Simulation summary

Task: estimate the r²SCAN+rVV10 result for a surface Cu atom (bonded to H and 9 Cu; level with the adsorbate-free surface's top heavy atom; one of 3 alike) beside reacted SbH3 (split into H2Sb (on Cu) and H (on Cu)) on adsorbate-free Cu (111) facet (areal coverage of 1.14 per square nanometer) (remark: other products may be lower).
Answer: bond length d(Cu-H) 1.73 Å, d_min(Cu–Cu) 2.50 Å and longest Cu–Cu bond length 2.54 Å